- monoclinic Ti₃HfP₅ (space group Cm, no. 8): PET-MAD-S 1.6 (machine-learned potential) Hill shear modulus 80.80 GPa, E_Hill 192.7 GPa, Γ-point frequency of the computational cell's topmost phonon branch 412.6 cm-1, ΔE_mix vs. I4/m Ti₄P₅ and I4/m Hf₄P₅ 7.249 meV per atom, VRH Poisson's ratio 0.192, speed of sound (longitudinal, polycrystalline) 6.457 km s⁻¹
- tetragonal PtCo (space group P4/nmm, no. 129): PET-OMat-S (machine-learned potential) (remark: without LO-TO splitting) highest Γ-point phonon frequency 238 cm-1
- tetragonal Co₂BaN₂ (space group I4/mcm, no. 140), (101) face, 10.0 Å film: PBEsol near-Fermi-level density of states (DOS, window half-width ≈ 0.2 eV) 0.486 states/eV per atom
- monoclinic PdBa₄SeI₂ (space group P2/m, no. 10), neutral antisite Se on the Pd sublattice (Se_{Pd}), 32-atom cell: r²SCAN+SOC near-Fermi-level density of states (DOS, window half-width ≈ 0.4 eV) 0.655 states/eV per atom
- monoclinic Zn₃HgTe₄ (space group Cm, no. 8), (010) face, 6.5 Å film: HSE06 calculated direct band gap 2.165 eV
- orthorhombic AlInBSb₃ (space group Imm2, no. 44): PBEsol near-Fermi-level density of states (DOS, window half-width ≈ 0.4 eV) 0.124 states/eV per atom
- tetragonal Tl₂PdNaF₆ (space group I4/mmm, no. 139), (100) face, 5.9 Å film: HSE06 near-Fermi-level density of states (DOS, window half-width ≈ 0.2 eV) 0.483 states/eV per atom
- tetragonal Pd₄SrSi₄ (space group I4/m, no. 87): mBEEF (remark: doubtful: it includes the strain energy of another functional's geometry) enthalpy of formation -0.70 eV/atom
- monoclinic RuMgLi₂O₄ (space group P2/m, no. 10), neutral vacant Ru site (Va_{Ru}), 32-atom cell: r²SCAN mean radial shift ⟨Δr⟩ of the defect's first neighbours (negative if inward) 0.224 angstrom, greatest distance moved by any host atom 0.259 angstrom
- V2AlC MAX phase (space group P63/mmc), S substituting for C, 1 in 8: PBEsol substitutional energy 1.27 eV
- AlWTaTi, slab model of the (110) surface, about 12 Å thick: HSE06 near-Fermi-level density of states (DOS, window half-width ≈ 0.2 eV) 0.485 states/eV per atom
- orthorhombic Ru₂SrNaO₆ (space group Pmc2₁, no. 26), neutral antisite Sr on the Na sublattice (Sr_{Na}), 40-atom cell, from the pure elements: PET-OMat-S (machine-learned potential) E_f -2.90 eV
- tetragonal Ir₄RuY₅ (space group P4/mmm, no. 123), (110) face, 9.6 Å film: r²SCAN surface energy 1.55 J m-2
- tetragonal CoIrW₂ (space group P4/mmm, no. 123), neutral vacant Co site (Va_{Co}), 32-atom cell: PBEsol near-Fermi-level density of states (DOS, window half-width ≈ 0.4 eV) 0.658 states/eV per atom
- hexagonal Sc₂PBi (space group P6₃/mmc, no. 194), (112̄0) face, 7.6 Å film: HSE06 calculated VBM–CBM gap 0.00 eV
- orthorhombic Hg₂CdTe₃ (space group F222, no. 22), (110) face, 6.0 Å film: r²SCAN surface energy -0.19 J m-2